DFT results

Q: What does r2SCAN give for an ordered alloy with calcium at a site fraction x = 1/8 on the aluminum sublattice of AlN [P6$_{3}$mc] (wurtzite structure, neutral Al7CaN8 cell of symmetry Cm, in tension along [0001], other stresses relaxed) (remark: the cell distorts with no load, and only one orientation of that was followed)?
A: The deformation energy ΔE at 12.2% strain in tension is 140.7 meV atom⁻¹, the deformation energy ΔE at 12.5% strain in tension is 146.8 meV atom⁻¹ and the deformation energy ΔE at 12.8% strain in tension is 153.0 meV atom⁻¹.

Task: estimate the r2SCAN result for S diffusing interstitially in Mo [Im$\bar{3}$m] (at the highest-energy saddle point for 3D diffusion, S coordinated by 6 Mo).
Answer: shortest sulfur-molybdenum distance 2.17 Å, distance from S to the nearest ideal Mo lattice site 1.73 Å and sulfur hopping distance 0.73 Å

Q: What does r2SCAN+rVV10 give for the band of the O-H stretch of OH bonded to Si (2 modes per cell) at the reacting site before the step O-H* + Si(nPr)Cl3 → O-Si(nPr)Cl2* + HCl on amorphous SiO2 with 4.1 OH per nm² (1.5 nm² cell) (remark: not checked against measurements; one small patch, and a learned potential made the glass)?
A: The infrared intensity I$_{⊥}$ (per cell, field perpendicular to the surface plane) is 65 km/mol.

Q: What does RPBE//rev-vdW-DF2 give for SiCl$_{3}$CH$_{3}$ on the (111) surface of copper (remark: the same calculation in rev-vdW-DF2 missed its lab check)?
A: The adsorption energy, with more negative values meaning stronger binding is 0.32 eV and the energy of formation from CH$_{4}$(g), SiH$_{4}$(g), HCl(g) and H$_{2}$(g) is -1.65 eV.

Task: estimate the PBEsol on HSE06 geometries result for a single vacancy in Ge (at the measured lattice, charge -3, spin 1/2, about C1 symmetry, nucleus: Ge with 4 Ge at 2.46 to 2.51 Å, 5.68 Å from the atom with the most spin) (remark: probably depends on the cell's size; sensitive to the k-mesh).
Answer: spin-up minus spin-down electron count in the atom's Voronoi cell 0.016 electrons

Q: What does HSE06 give for Cl substituting for S in an isolated 2H-MoS$_{2}$ monolayer biaxially stretched by 2% (remark: not checked against measurements)?
A: The neutral formation energy from Cl$_{2}$ gas and α-S is 1.20 eV.

Q: What does r2SCAN give for F_O in amorphous In-Ga-Zn-O (In:Ga:Zn = 3:1:2) (Q = +1, fluoride ion, CN = 3, r(In–F) = 2.22/2.22/2.40 Å) (remark: a learned potential made the glass)?
A: The harmonic wavenumber of the highest localised defect vibration (host immobilised) is 329 cm^-1 and the Bader charge of that F is -0.79 e.

Task: estimate the rev-vdW-DF2 result for Rh(Me-amd)(CO)2 adsorbed on Rh(111) (Me-amd: N,N'-dimethylacetamidinate).
Answer: shortest adsorbate-surface Rh-Rh bond length 2.61 Å, d(N_ads–Rh_surf), shortest 2.14 Å, d(C_ads–Rh_surf), shortest 1.95 Å, d$_{max}$(Rh-N) within the adsorbate 2.08 Å, d$_{max}$(C-N) within the adsorbate 1.47 Å and d$_{max}$(Rh-C) within the adsorbate 2.54 Å

Q: What does PBEsol ΔSCF on r2SCAN+rVV10 geometries give for a surface Zn atom (bonded to 4 O, and to O of the adsorbate; 2.5 Å below the adsorbate-free surface's top heavy atom) beside reacted CO (turned into CHO2 (with OH from the slab, on In and Zn)) on amorphous InGaZnO$_{4}$ bearing 6.9 OH groups per square nanometer (θ = 0.86 nm⁻²) (remark: its lab check passed, but had no case like this; one small patch, and a learned potential made the glass; the surface is metastable, as it has a lower form; other products may be lower)?
A: The Zn 2p3/2 core-level shift with respect to the substrate line is 0.10 eV.

Task: estimate the scalar-relativistic PBE0 result for a free pair of neutral germanium and platinum atoms (lowest state found, E(AB) − E(A) − E(B)) (remark: not checked against measurements; lacks spin-orbit coupling, which matters here).
Answer: interaction energy ΔE$_{int}$ at 1.6 Å 6.003 eV, interaction energy ΔE$_{int}$ at 1.8 Å -1.650 eV and interaction energy ΔE$_{int}$ at 2 Å -4.193 eV

Q: What does r2SCAN+rVV10 give for a full inhibitor layer of benzenethiol (bound by PhSH → C6H5* + S* + ½ H2) on pristine Ru(0001) (A = 1.57 nm², θ = 1.9 molecules nm⁻²) (remark: the first product reacted further; this form may be reached only by further steps)?
A: The average length of the C–Ru bonds anchoring the molecules to the surface is 2.27 Å, the average Bader charge on each molecule's largest adsorbed fragment is -0.60 e and the change in the cell's dipole moment from the uninhibited surface (positive if its positive end points outward) is 0.86 e Å.

Q: What does r2SCAN give for F on O's site next to a vacancy of O in monoclinic HfO2 [P21/c] (on the O site with 4 Hf neighbours at a mean 2.20 Å and the O site with 3 Hf neighbours at a mean 2.08 Å, net spin 0 μB at charge -1 and 1 μB at charge -2) (remark: a lower electronic state was found; one charge would lose its carrier to a band; from an extrapolated curve; such values missed their lab check)?
A: The relaxation energy in charge state -2, from the equilibrium geometry of charge state -1 is 0.56 eV and the dimensionless Huang–Rhys coupling constant S for the defect relaxing in charge state -2 from its charge -1 geometry is 16.

Task: estimate the B2GP-PLYP-D3(BJ)//ωB97X-D3(BJ) result for the gas-phase dissociative ionization e⁻ + IrCp(CO)(OH2) → IrCp(OH2) + CO⁺ + 2 e⁻ (remark: not checked against measurements; a ground state's spin is unsure).
Answer: thermodynamic energy threshold E$_{thr}$ at 0 K 17.19 eV

Task: estimate the rev-vdW-DF2 result for Al(CH3CH(CH2)CH3)3 adsorbed on Al/Sc-terminated Al3Sc(111).
Answer: shortest adsorbate-surface Al-Al bond length 2.81 Å, d(Al_ads–Sc_surf), shortest 3.19 Å, d(C_ads–Sc_surf), shortest 2.46 Å, d(H_ads–Sc_surf), shortest 2.12 Å, d$_{max}$(Al-C) within the adsorbate 2.06 Å and longest intra-adsorbate C-C bond length 1.55 Å

Task: estimate the LDA result for polar Pca2₁ HfO$_{2}$ containing Be on 3.12% of cation sites together with compensating O-site vacancies on 1.56% of O sites (ε$_{biax}$ = 0%, (001) film, one Hf$_{31}$BeO$_{63}$ SQS, monodomain, axes: 1 long, 3 along P (P = 0 in fluorite)) (remark: not checked against measurements).
Answer: e$_{33}$ -1.77 C/m², e$_{31}$ -1.18 C/m², e$_{32}$ -1.46 C/m², e$_{15}$ -0.05 C/m² and e$_{24}$ 0.67 C/m²

Task: estimate the r2SCAN on r2SCAN+rVV10 geometries result for a free-standing (01-12) film of 8 cation layers cut from α (corundum, R-3c) Al2O3 (indexed on a 4.8 × 4.8 × 13.0 Å cell, with 1 HCl taken up on each face per 24 Å² cell) (remark: not checked against measurements; sensitive to the arrangement of H).
Answer: absolute vacuum-level difference between the two surfaces 0.00 eV

Task: estimate the ωB97M-V/C-PCM//B3LYP-D4 result for Si-N bond breaking by HF (aqueous, SiO_xN_y cluster model Si(OSiH$_{3}$)$_{3}$-NHSiH$_{3}$) (3 additional explicit water molecules, 1 M etchant, associative pathway, not the lowest path found) (remark: this method missed its lab check; ωB97M-V's Si-N barriers are far below those from measured etch rates).
Answer: overall free-energy barrier ΔG‡ (25 °C, largest climb from the reactants or any earlier minimum) 70.1 kJ mol⁻¹

Q: What does r2SCAN ΔSCF on r2SCAN+rVV10 geometries give for a C atom (in CH3; bonded to 3 H, and to Si of the surface) of reacted AlMe3 (split into C2H6AlF (with F from the slab, with no bond to the surface) and CH3 (on Si)) on β-Si3N4(0001) with 6.0 F and 6.0 NH per nm² (θ = 0.67 nm⁻²) (remark: its lab check passed, but had no case like this; other products may be lower)?
A: The C 1s BE (vs. E$_{vac}$ of the adsorbate-free surface, one-point calibration to experiment) is 289.82 eV.

Task: estimate the rev-vdW-DF2//r2SCAN+rVV10 result for tricarbonyl(trimethylenemethane)ruthenium adsorbed on a full inhibitor layer of acetylacetone (enol) (bound by Hacac → C5H7O2* + ½ H2; 2.4 per nm²) on pristine Pt(111) (cell footprint 1.67 nm²) (remark: not checked against measurements).
Answer: energy change on adsorption of the intact molecule (negative if bound) -0.57 eV

Q: What does LAK + Landauer transport give for the hcp Ru(0001) / Y-terminated C15 Al2Y(111) junction (layers bottom-up, 4:1 surface cells, max. strain 1.3%, close-packed directions parallel) (remark: the same calculation in r2SCAN missed its lab check on sharp joins of pure metals; an idealized interface)?
A: The RA is 2.65 fΩ m², the electron reflection coefficient R (mean), bottom Ru side incidence is 85.7 %, the averaged electron reflection probability from the overlying Al$_{2}$Y side is 40.3 % and the conductance per area from the Landauer formula is 0.2372 ×10¹⁵ S/m².

Q: What does rev-vdW-DF2//r2SCAN+rVV10 give for the reaction Hf(OtBu)4 → Hf(OtBu)3* + OtBu* (Hf(OtBu)4 = tetrakis(tert-butoxo)hafnium) at a full inhibitor layer of bis(dimethylamino)dimethylsilane (bound by SiMe2(NMe2)2 → SiC4H12N* + C2H6N*; 1.3 per nm²) on pristine W(110) (cell footprint 1.48 nm²) (remark: not checked against measurements; from a constrained structure, not a true saddle; the inhibitors move aside, over an unknown barrier)?
A: The E$_{TS}$ − E(separated reactants) is 2.72 eV, the surface reaction barrier starting from the adsorbed state is 3.48 eV and the shift of the transition-state energy by the inhibitor, inhibited less uninhibited surface, each at its best site is 4.95 eV.

Q: What does HSE06 on r2SCAN+rVV10 geometries give for tetragonal (P42/nmc) Hf0.5Zr0.5O2 with Al on 12.5% of the cation sites and F on 6.25% of the anion sites (stress-free, one quasi-random Hf14Zr14Al4O60F4 cell) (remark: not checked against measurements; a more distorted form of the stress-free polar phase is lower; the tetragonal cell is distorted, and is tetragonal only on average)?
A: The highest occupied level relative to that of the polar Pca2_1 phase, aligned at the anions is -0.03 eV and the CBM relative to the polar Pca21 phase's CBM, anion-aligned is 0.05 eV.

Task: estimate the DD-PBE0 on HSE06 geometries result for a zirconium–oxygen divacancy in monoclinic ZrO$_{2}$ [P2$_{1}$/c] (charge -3, spin 1/2, on the O site with 3 Zr at a mean 2.09 Å, about C1 symmetry, nucleus: O with 4 Zr at 2.12 to 2.28 Å, 4.93 Å from the atom with the most spin) (remark: the sign means little, as η is near 1).
Answer: ¹⁷O quadrupolar coupling constant C$_{Q}$ -0.79 MHz

Q: What does harmonic transition-state theory on rev-vdW-DF2 give for Rh(CH$_{2}$CHCH$_{2}$)(CO)$_{2}$(ads) → Rh(CH$_{2}$CHCH$_{2}$)(CO)(ads) + CO(ads) on mixed-terminated (Al/Rh) RhAl(110) (remark: this method missed its lab check on barriers)?
A: The log₁₀ of the forward rate constant k$_{f}$ (s⁻¹) at 200 °C is 10.0, the log₁₀ of the forward rate constant k$_{f}$ (s⁻¹) at 300 °C is 10.5, the log₁₀ of the forward rate constant k$_{f}$ (s⁻¹) at 400 °C is 10.9, the log10 of the backward rate constant in site⁻¹ s⁻¹ at 300 °C and unit coverages is 6.1 and the log10 of the reactive uptake coefficient per gas-surface collision at T = 300 °C is 0.0.